First-principles data

r²SCAN predicts that ordered Hf0.375Ti0.625N [P4mm, No. 99] has a density of states within about 0.4 eV of the Fermi level of 0.399 states/eV per atom.

GGA-PBE predicts that Au9HgSn2 [C2] has a density of states within about 0.4 eV of the Fermi level of 0.299 states/eV per atom.

r²SCAN predicts that N3Ta2Zr [C2/m, No. 12] (under 10 GPa pressure) has a density of states within about 0.4 eV of the Fermi level of 0.361 states/eV per atom.

r²SCAN gives Hf2N3V [P-3m1, No. 164] (under biaxial strain of +2.4% in the (11-20) plane, other dimensions fixed) a density of states within about 0.4 eV of the Fermi level of 0.438 states/eV per atom, an energy relative to the unstrained cell of 19.82 meV/atom and a mean in-plane stress, positive in tension of 11.95 GPa.

GGA-PBEsol gives W4Mo3N7 [P-6m2] (-1.2% biaxial strain in the (11-20) plane) a density of states within about 0.4 eV of the Fermi level of 0.524 states/eV per atom, an energy relative to the unstrained cell of 7.550 meV/atom and a mean in-plane stress, positive in tension of -10.07 GPa.

GGA-PBEsol predicts that ordered Ta1.5Nb1.5CB2 [P-3m1, No. 164] has a density of states within about 0.4 eV of the Fermi level of 0.317 states/eV per atom.

WC gives Si4TaTi [P21/m, No. 11] a density of states within about 0.4 eV of the Fermi level of 0.401 states/eV per atom.

GGA-PBE gives PbHf3Se8 [Cmmm] a density of states within about 0.4 eV of the Fermi level of 0.422 states/eV per atom.

GGA-PBEsol gives F3HgNi [Pm-3m, No. 221] (AFM, alternating (111) planes) (remark: doubtful) a density of states within about 0.4 eV of the Fermi level of 0.409 states/eV per atom.

r2SCAN+D3(BJ) gives Cu2PbS4Zn [Pmn21, No. 31] a density of states within about 0.4 eV of the Fermi level of 0.375 states/eV per atom.

RPBE gives In3Mn2Rh2Sb [Pm, No. 6] a density of states within about 0.4 eV of the Fermi level of 0.678 states/eV per atom and a largest spin moment on one atom of 3.319 μB.

BLYP predicts that Al3C3La [P63/mmc, No. 194] (under 3 GPa pressure) has a density of states within about 0.4 eV of the Fermi level of 0.164 states/eV per atom.

GGA-PBE predicts that AuSn2 [Pbca, No. 61] ((001) biaxial strain, ε = -1.5%) has a density of states within about 0.4 eV of the Fermi level of 0.412 states/eV per atom, an energy relative to the unstrained cell of 4.114 meV/atom and a mean in-plane stress, positive in tension of -1.651 GPa.

GGA-PBE predicts that HfMgZn4 [Pmma] (+1.5% biaxial strain in the (001) plane) has a density of states within about 0.4 eV of the Fermi level of 0.494 states/eV per atom, an energy relative to the unstrained cell of 3.443 meV/atom and a mean in-plane stress, positive in tension of 2.290 GPa.

GGA-PBE gives Se6Ta3Te2W [P3m1, No. 156] (remark: doubtful) a density of states within about 0.4 eV of the Fermi level of 0.566 states/eV per atom.

r²SCAN gives ordered FeSn0.5Si0.5 [P-6m2, No. 187] (under 3 GPa pressure) a density of states within about 0.4 eV of the Fermi level of 0.579 states/eV per atom, a spin polarisation near the Fermi level of -19.40 % and a largest spin moment on one atom of 1.997 μB.

PBE+D3(BJ) gives Hf2VSnSe8 [P-3m1] (+4.5% shear strain between [11-20] and [1-100]) a density of states within about 0.4 eV of the Fermi level of 0.311 states/eV per atom, a spin polarisation near the Fermi level of 55.75 %, a largest spin moment on one atom of 1.354 μB, an energy relative to the unstrained cell of 5.700 meV/atom and a shear stress of 1.799 GPa.

r²SCAN gives ordered PdNi3Ge3.5Si0.5 [Pm, No. 6] (under biaxial strain of +1% in the (001) plane, other dimensions fixed) a density of states within about 0.4 eV of the Fermi level of 0.298 states/eV per atom, an energy relative to the unstrained cell of 2.683 meV/atom and a mean in-plane stress, positive in tension of 3.296 GPa.

LDA predicts that WMo3N4 [P3m1] (P3m1 order with 12% unlike pairs) has a density of states within about 0.4 eV of the Fermi level of 0.390 states/eV per atom and an energy relative to the P-3m1 order of -18.40 meV/atom.

r²SCAN predicts that MoSe6V2 [P42/mnm, No. 136] has a density of states within about 0.4 eV of the Fermi level of 0.567 states/eV per atom, a spin polarisation near the Fermi level of 29.50 % and a largest spin moment on one atom of 1.229 μB.

rev-vdW-DF2 predicts that ordered NbW0.5Mo0.5S4 [Pmm2, No. 25] (under biaxial strain of +3% in the (010) plane, other dimensions fixed) has a density of states within about 0.4 eV of the Fermi level of 0.408 states/eV per atom, an energy relative to the unstrained cell of 25.64 meV/atom and a mean in-plane stress, positive in tension of 7.178 GPa.

r²SCAN gives AsB3Ga3N5 [P3m1, No. 156] a density of states within about 0.4 eV of the Fermi level of 0.108 states/eV per atom.

GGA-PBE gives Al3Pd5 [Pbam, No. 55] ((010) biaxial strain, ε = +3%) a density of states within about 0.4 eV of the Fermi level of 0.354 states/eV per atom.

r²SCAN predicts that ordered Nb4NiSn0.5Si0.5 [P422, No. 89] has a density of states within about 0.4 eV of the Fermi level of 0.798 states/eV per atom.